Calculated properties

formula; space group; case; theory; remark; result
clean (110)-oriented InP surface; -; "surface In atom (bonded to 3 P, and to N of the adsorbate; 0.4 Å below the adsorbate-free surface's top heavy atom) beside the adsorbed product of the step Ti(NMe2)4 → Ti(NMe2)3* + NMe2*, adsorbate coverage of 0.68 per nm²"; HSE06 ΔSCF on r²SCAN+rVV10 geometries; "its lab check passed, but had no case like this; its calibration, in a metal, may not carry over; the product may have lower forms"; BE(In 3d5/2) relative to E_vac of the surface prior to adsorption (single-line experimental calibration) 449.17 eV
amorphous phase of In-Ga-Zn-O with 2:3:1 cation stoichiometry; -; "Ga atom (with a share of the trapped electrons; neighbours O at 1.87, 1.87 and 1.89 Å; nearest metal Ga at 2.64 Å; 1.59 Å from the defect) at an O vacancy (charge 0; the missing O was bonded to 1 In and 2 Ga; nearest metals Ga at 1.6 Å, Ga at 1.6 Å, In at 2.3 Å, Ga at 3.5 Å and Ga at 3.8 Å)"; r²SCAN ΔSCF; "not checked against measurements; a learned potential made the glass"; E_B(Ga 2p) − ⟨E_B(Ga 2p, defect-free film)⟩ -0.35 eV
the aqueous cleavage of the Si-O bond of Si(CH3)3-OH (a cluster model of a low-k organosilicate) by water; -; 3 further explicit waters, in pure water, direct path with no adduct; ωB97M-V/SMD//B3LYP-D4; "this method missed its lab check; the change with temperature is unreliable"; "overall free-energy barrier ΔG‡ (80 °C, largest climb from the reactants or any earlier minimum) 164.9 kJ mol⁻¹; log10 of the Eyring rate constant per bond (s⁻¹) in pure water at 80 °C -11.5; overall free-energy barrier ΔG‡ (160 °C, largest climb from the reactants or any earlier minimum) 179.1 kJ mol⁻¹; log10 of the Eyring rate constant per bond (s⁻¹) in pure water at 160 °C -8.6"
interstitial H near the interface of HfO2 on Ge(001); -; 0.4 Å into the Ge from interface 2, the lower (001) face of Ge against HfO2, bonded to 1 O at charge +1, bonded to 1 O at charge -1; TASK; "one site in one model; shallow levels aren't counted; includes a wider rearrangement of the stack; the H stays a proton, with its electrons on the stack's own atoms; its depth differs with its charge"; "q(E_F = E_VBM), Ge 1 e; stable charge state at the Ge CBM -1 e"
ordered Ga₀.₇₅Al₀.₂₅P; P4̄3m; Gd-for-Al substitution (Gd_{Al}), atomically ordered alloy; r²SCAN with HSE06 band edges; -; stable dopant charge state q (the only one) 0.00 e
perovskite-type CaTiO₃ co-doped on the Ca sublattice with 1 La and 1 Li per 8 formula units; -; lowest in energy of the configurations tested, no applied stress, space group Pm, referred to pseudocubic axes a ≤ b ≤ c; DFT-PBEsol; not checked against measurements; "cell parameter a 3.801 Å; lattice constant b 3.803 Å; cell length c 3.837 Å; V_f.u. 55.45 Å³"
a-In-Zn-O (cation ratio In:Zn = 5:1); -; "In atom (bonded to 5 O; 3.71 Å from the defect) at an O vacancy (charge 0; the missing O was bonded to 3 In and 1 Zn; nearest metals In at 2.0 Å, In at 2.2 Å, In at 2.5 Å, Zn at 3.3 Å and In at 3.5 Å)"; DFT-r2SCAN; "not checked against measurements; a learned potential made the glass; it may ionize in a larger cell; with the core hole its sign may differ"; "In 1s XPS binding energy shift (initial-state approximation) referenced to the mean of all In sites in the defect-free film -0.20 eV; initial-state In 1s core-level shift (CLS) from the same atom's binding energy in the pristine structure -0.17 eV"
Al₂O₃ on InGa₃Zn₂O₈ (both amorphous); -; "O atom (bonded to 1 H at 0.97 Å, 1 Al at 1.81 Å, 1 Ga at 2.13 Å and 1 Zn at 2.22 Å; bonded to the added H; 0.3 Å into the amorphous InGa3Zn2O8 from the interface) at interstitial H (charge +1; 0.9 Å into the amorphous InGa3Zn2O8 from the interface) in a stack"; DFT-HSE06; one small model of the interface; IAO atomic charge of oxygen in the electronic ground state -0.80 e
P substituting for W at the coincidence interface of tetragonal WSi₂(110) with Ta-terminated WC-type TaN(0001); -; one solute atom per 0.71 nm², with TaN strained 3.1% and 2.3% to fit a 4:9 surface-cell match at 0.2° rotation; DFT-PBEsol; "the same calculation in r2SCAN missed its lab check; an idealized interface, with no sites tried inside the TaN; the conductor would break within itself first"; Rice-Wang embrittlement energy per solute atom, signed negative for embrittlers and positive for cohesion enhancers, solute ending up on the WSi₂ fracture surface -0.93 eV
the reaction N2H4* → 2 NH2* on Mo(110) precovered with 2.3 (EtCp) per nm²; -; 1.75 nm² cell; r²SCAN+rVV10//rev-vdW-DF2; "the same calculation in rev-vdW-DF2 missed its lab check on clean surfaces' barriers; any barrier to entering the layer is left out"; transition-state energy referenced to the vapour-phase reactant -0.78 eV
parallel GaSe bilayer along the AbbA BccB → AbbA CaaC sliding path; -; anion sites in capitals, lowest plane first, at a biaxial strain of +4%; DFT (LDA); not checked against measurements; "2D elastic coefficient C11 for an individual layer 59.7 N/m; 2D elastic coefficient C12 for an individual layer 9.2 N/m"
β-Ga₂O₃; -; C–Li defect pair (C_{O}–Liᵢ), charge 0, spin 1/2, on the O site with 4 Ga at a mean 2.01 Å, about C1 symmetry, nucleus: O with 3 Ga at 1.84 to 1.96 Å, 3.03 Å from the atom with the most spin; DFT-HSE06; this charge is never the stable one; "¹⁷O A_iso -20.8 MHz; uniaxial hyperfine constant b of the oxygen-17 nucleus (A∥ = a + 2b) -4.57 MHz; ¹⁷O quadrupole coupling constant 6.77 MHz; nuclear quadrupole coupling asymmetry η 0.09; N↑ − N↓ in the atom's Voronoi cell 0.027 electrons; s-orbital spin population in the atom's PAW sphere 0.003 electrons"
hydrogen interstitial defect in amorphous In-Ga-Sn oxide of metal composition In:Ga:Sn = 4:1:1; -; simulation cell of 155 atoms, sample ID 4, Fermi level at the conduction band bottom, energies vs. ½H₂; HISS; "a learned potential made the glass; the activation energy is too high, to judge by measurements on In-Ga-Zn oxides"; E_f + E_m (lowest formation energy, long-range migration barrier), q = +1 0.45 eV
an extra Cl atom in amorphous W4N; -; in one cell, at the highest saddle of the easiest endless path, with nearby atoms W 2.33, W 2.39, W 2.47, W 2.52, N 2.60, W 2.71, W 2.97 Å away; DFT-r2SCAN; "a learned potential made the glass; no mode is imaginary here, as the unstable one also moves the host"; "chlorine vibrational wavenumber in the fixed host (lowest of three modes) 165 cm⁻¹; rigid-host ν_vib(Cl) for the middle of the three modes 304 cm⁻¹; Cl vibrational frequency (frozen host, highest of three modes) 387 cm⁻¹"
NH₂NH adsorbed on the (211) face of iridium with an existing adlayer of 1.6 acac/nm²; -; 1.82 nm² cell, acac: acetylacetonate; RPBE//rev-vdW-DF2; "the same calculation in rev-vdW-DF2 missed its lab check on clean surfaces; the layer rearranges into a higher form than its reference, and a lower one may exist; the layer has a lower arrangement that the search missed; the search may have missed a lower arrangement of the layer; the clean surface's cell may differ in width"; E_ads − E_ads(clean surface), positive if weaker -0.26 eV
gaseous ZrFCl; -; name: chlorofluorozirconium; G0W0@ωB97X-D3(BJ)//ωB97X-D3(BJ); not checked against measurements; "binding energy of occupied level 7, counted from the highest, with levels of like energy grouped 24.2 eV; binding energy of occupied level 8, counted from the highest, with levels of like energy grouped 34.5 eV; binding energy of occupied level 9, counted from the highest, with levels of like energy grouped 37.1 eV; binding energy of occupied level 10, counted from the highest, with levels of like energy grouped 38.3 eV; binding energy of occupied level 11, counted from the highest, with levels of like energy grouped 39.0 eV"